Computed values

Sc₈ZnC₄ (C2/m) | r²SCAN | number of electrons in occupied 3d states per Sc atom: 1.8 | DOS-weighted average of E − E_F over occupied Sc 3d states: -1.95 eV | number of electrons in occupied 3d states per Zn atom: 10 | DOS-weighted average of E − E_F over occupied Zn 3d states: -6.73 eV | number of electrons in occupied 2p states per C atom: 3.5 | DOS-weighted average of E − E_F over occupied C 2p states: -2.47 eV
TlUTiTe₅ (Pmma) | r2SCAN+rVV10 | number of electrons in occupied 3d states per Ti atom: 2.8 | DOS-weighted average of E − E_F over occupied Ti 3d states: -2.21 eV | number of electrons in occupied 5s states per Te atom: 1.8 | DOS-weighted average of E − E_F over occupied Te 5s states: -11.05 eV | number of electrons in occupied 5p states per Te atom: 4.2 | DOS-weighted average of E − E_F over occupied Te 5p states: -2.62 eV
ScWB2 (P2/c) | r²SCAN | number of electrons in occupied 3d states per Sc atom: 2.0 | DOS-weighted average of E − E_F over occupied Sc 3d states: -2.53 eV | number of electrons in occupied 5d states per W atom: 4.8 | DOS-weighted average of E − E_F over occupied W 5d states: -2.88 eV | number of electrons in occupied 2p states per B atom: 2.6 | DOS-weighted average of E − E_F over occupied B 2p states: -4.00 eV
Sr₂YCu₂CoO₇ (Fmmm) | r2SCAN+U | number of electrons in occupied 2p states per O atom: 5.2 | band center ε_2p − E_VBM of occupied O states: -2.58 eV
CoRuP (F4̄3m) | r²SCAN | number of electrons in occupied 3d states per Co atom: 7.9 | DOS-weighted average of E − E_F over occupied Co 3d states: -1.55 eV | number of electrons in occupied 4d states per Ru atom: 7.3 | DOS-weighted average of E − E_F over occupied Ru 4d states: -2.87 eV | number of electrons in occupied 3p states per P atom: 3.5 | DOS-weighted average of E − E_F over occupied P 3p states: -5.57 eV
Nb₆C₅O (C2/m) | r²SCAN | number of electrons in occupied 4d states per Nb atom: 3.5 | DOS-weighted average of E − E_F over occupied Nb 4d states: -4.10 eV | number of electrons in occupied 2p states per C atom: 3.2 | DOS-weighted average of E − E_F over occupied C 2p states: -4.68 eV | number of electrons in occupied 2p states per O atom: 5.0 | DOS-weighted average of E − E_F over occupied O 2p states: -5.98 eV
K3CuNi2F9 (C2/m) | r2SCAN+U | number of electrons in occupied 2p states per F atom: 5.8 | band center ε_2p − E_VBM of occupied F states: -3.26 eV
Ni₂RhTe₄ (P1̄) | r²SCAN | number of electrons in occupied 3d states per Ni atom: 8.9 | DOS-weighted average of E − E_F over occupied Ni 3d states: -2.03 eV | number of electrons in occupied 4d states per Rh atom: 8.3 | DOS-weighted average of E − E_F over occupied Rh 4d states: -2.79 eV | number of electrons in occupied 5s states per Te atom: 1.8 | DOS-weighted average of E − E_F over occupied Te 5s states: -12.03 eV
Ni₃Pt₃Sn₂ (Pmmm) | r²SCAN | number of electrons in occupied 5p states per Sn atom: 2.7 | DOS-weighted average of E − E_F over occupied Sn 5p states: -4.95 eV
C₆H₈Br₂O₂S (P1̄) | r2SCAN+rVV10 | number of electrons in occupied 3p states per S atom: 1.7 | band center ε_3p − E_VBM of occupied S states: -6.33 eV | number of electrons in occupied 4p states per Br atom: 5.1 | band center ε_4p − E_VBM of occupied Br states: -1.48 eV
Sc₂InAl₅ (Amm2) | r²SCAN | number of electrons in occupied 3d states per Sc atom: 2.1 | DOS-weighted average of E − E_F over occupied Sc 3d states: -2.03 eV | number of electrons in occupied 5s states per In atom: 1.0 | DOS-weighted average of E − E_F over occupied In 5s states: -6.39 eV | number of electrons in occupied 5p states per In atom: 2.2 | DOS-weighted average of E − E_F over occupied In 5p states: -3.91 eV
MoP₂O₇ (P2₁/c) | r2SCAN+U | number of electrons in occupied 4d states per Mo atom: 3.7 | band center ε_4d − E_VBM of occupied Mo states: -3.87 eV | number of electrons in occupied 3p states per P atom: 1.1 | band center ε_3p − E_VBM of occupied P states: -6.57 eV | number of electrons in occupied 2p states per O atom: 5.0 | band center ε_2p − E_VBM of occupied O states: -4.20 eV
ThAg₅ (F4̄3m) | r²SCAN | number of electrons in occupied 6d states per Th atom: 3.1 | DOS-weighted average of E − E_F over occupied Th 6d states: -2.56 eV | number of electrons in occupied 5f states per Th atom: 0.5 | DOS-weighted average of E − E_F over occupied Th 5f states: -2.09 eV | number of electrons in occupied 4d states per Ag atom: 9.8 | DOS-weighted average of E − E_F over occupied Ag 4d states: -5.08 eV
Li₈TaNb₇O₂₄ (R3) | r²SCAN | number of electrons in occupied 5d states per Ta atom: 2.3 | band center ε_5d − E_VBM of occupied Ta states: -3.26 eV | number of electrons in occupied 4d states per Nb atom: 2.5 | band center ε_4d − E_VBM of occupied Nb states: -3.28 eV | number of electrons in occupied 2p states per O atom: 4.9 | band center ε_2p − E_VBM of occupied O states: -1.85 eV
ZnAs₂F₈ (C2/c) | r2SCAN+rVV10 | number of electrons in occupied 2p states per F atom: 5.6 | band center ε_2p − E_VBM of occupied F states: -3.41 eV
Y4Au3Zn (Pmm2) | r²SCAN | number of electrons in occupied 4d states per Y atom: 2.2 | DOS-weighted average of E − E_F over occupied Y 4d states: -2.14 eV | number of electrons in occupied 5d states per Au atom: 9.5 | DOS-weighted average of E − E_F over occupied Au 5d states: -5.18 eV | number of electrons in occupied 3d states per Zn atom: 9.9 | DOS-weighted average of E − E_F over occupied Zn 3d states: -7.34 eV
C₁₀H₅ClO₃ (P1̄) | r2SCAN+rVV10 | number of electrons in occupied 2p states per C atom: 2.6 | band center ε_2p − E_VBM of occupied C states: -5.31 eV | number of electrons in occupied 1s states per H atom: 0.7 | band center ε_1s − E_VBM of occupied H states: -5.99 eV | number of electrons in occupied 2p states per O atom: 4.3 | band center ε_2p − E_VBM of occupied O states: -3.94 eV
Ca6Cu2Sn (Immm) | r²SCAN | number of electrons in occupied 3d states per Cu atom: 9.9 | DOS-weighted average of E − E_F over occupied Cu 3d states: -2.99 eV | number of electrons in occupied 5s states per Sn atom: 1.8 | DOS-weighted average of E − E_F over occupied Sn 5s states: -7.02 eV | number of electrons in occupied 5p states per Sn atom: 4.4 | DOS-weighted average of E − E_F over occupied Sn 5p states: -1.58 eV
Rb₂MnPdBr₆ (Fm3̄m) | r2SCAN+U+rVV10 | number of electrons in occupied 4p states per Br atom: 5.6 | band center ε_4p − E_VBM of occupied Br states: -2.04 eV
C12H12BrPS (P-1) | r2SCAN+rVV10 | number of electrons in occupied 2p states per C atom: 3.1 | number of electrons in occupied 1s states per H atom: 0.7 | band center ε_1s − E_VBM of occupied H states: -5.40 eV | number of electrons in occupied 3p states per P atom: 2.6 | number of electrons in occupied 3p states per S atom: 4.7 | band center ε_3p − E_VBM of occupied S states: -1.21 eV
Ba₂PdS₃ (Immm) | r2SCAN+rVV10 | number of electrons in occupied 5p states per Ba atom: 6.0 | DOS-weighted average of E − E_F over occupied Ba 5p states: -11.88 eV | number of electrons in occupied 4d states per Pd atom: 9.0 | DOS-weighted average of E − E_F over occupied Pd 4d states: -2.37 eV | number of electrons in occupied 3p states per S atom: 5.1 | DOS-weighted average of E − E_F over occupied S 3p states: -1.84 eV
KMgH9C2O10 (P-1) | r²SCAN | number of electrons in occupied 2p states per O atom: 4.9 | band center ε_2p − E_VBM of occupied O states: -3.34 eV
Mn₂Co₂Ni₂InAl (P4̄m2) | r²SCAN | number of electrons in occupied 3d states per Mn atom: 5.7 | DOS-weighted average of E − E_F over occupied Mn 3d states: -2.47 eV | number of electrons in occupied 3d states per Co atom: 7.9 | DOS-weighted average of E − E_F over occupied Co 3d states: -1.88 eV | number of electrons in occupied 3d states per Ni atom: 8.9 | DOS-weighted average of E − E_F over occupied Ni 3d states: -2.17 eV
Cu₄Al₃ (R3̄) | r²SCAN | number of electrons in occupied 3d states per Cu atom: 9.7 | DOS-weighted average of E − E_F over occupied Cu 3d states: -4.36 eV | number of electrons in occupied 3p states per Al atom: 2.7 | DOS-weighted average of E − E_F over occupied Al 3p states: -4.74 eV
LiMnFeF₆ (P321) | r2SCAN+U | number of electrons in occupied 3d states per Mn atom: 5.1 | band center ε_3d − E_VBM of occupied Mn states: -1.62 eV | number of electrons in occupied 3d states per Fe atom: 5.5 | band center ε_3d − E_VBM of occupied Fe states: -6.75 eV | number of electrons in occupied 2p states per F atom: 5.7 | band center ε_2p − E_VBM of occupied F states: -4.21 eV
Cu₂AgZn₂Ga₂ (C2/m) | r²SCAN | number of electrons in occupied 4s states per Ga atom: 1.4 | DOS-weighted average of E − E_F over occupied Ga 4s states: -6.57 eV | number of electrons in occupied 4p states per Ga atom: 2.7 | DOS-weighted average of E − E_F over occupied Ga 4p states: -4.13 eV
Ti₃Ru (Immm) | r²SCAN | number of electrons in occupied 3d states per Ti atom: 2.9 | DOS-weighted average of E − E_F over occupied Ti 3d states: -1.60 eV | number of electrons in occupied 4d states per Ru atom: 7.4 | DOS-weighted average of E − E_F over occupied Ru 4d states: -2.86 eV
Ca₃AgGa₃ (C2/m) | r²SCAN | number of electrons in occupied 4d states per Ag atom: 9.8 | DOS-weighted average of E − E_F over occupied Ag 4d states: -5.12 eV | number of electrons in occupied 4s states per Ga atom: 1.4 | DOS-weighted average of E − E_F over occupied Ga 4s states: -6.07 eV | number of electrons in occupied 4p states per Ga atom: 2.9 | DOS-weighted average of E − E_F over occupied Ga 4p states: -1.75 eV
Ti₂NbFe₃ (P4/mmm) | r²SCAN | number of electrons in occupied 3d states per Ti atom: 2.9 | DOS-weighted average of E − E_F over occupied Ti 3d states: -1.95 eV | number of electrons in occupied 4d states per Nb atom: 4.3 | DOS-weighted average of E − E_F over occupied Nb 4d states: -2.70 eV | number of electrons in occupied 3d states per Fe atom: 6.8 | DOS-weighted average of E − E_F over occupied Fe 3d states: -2.14 eV
La₂Rh₃Ir₂B₄ (Fmmm) | r²SCAN | number of electrons in occupied 5d states per Ir atom: 7.7 | DOS-weighted average of E − E_F over occupied Ir 5d states: -4.34 eV | number of electrons in occupied 2p states per B atom: 2.4 | DOS-weighted average of E − E_F over occupied B 2p states: -4.39 eV
EuMnH₅ (Pnma) | r²SCAN | number of electrons in occupied 1s states per H atom: 1.1 | DOS-weighted average of E − E_F over occupied H 1s states: -5.29 eV
TbFe₄Al₉Si₆ (P4₂/nmc) | r²SCAN | number of electrons in occupied 5d states per Tb atom: 2.6 | DOS-weighted average of E − E_F over occupied Tb 5d states: -3.26 eV | number of electrons in occupied 3d states per Fe atom: 7.2 | DOS-weighted average of E − E_F over occupied Fe 3d states: -1.72 eV | number of electrons in occupied 3p states per Al atom: 2.1 | DOS-weighted average of E − E_F over occupied Al 3p states: -4.38 eV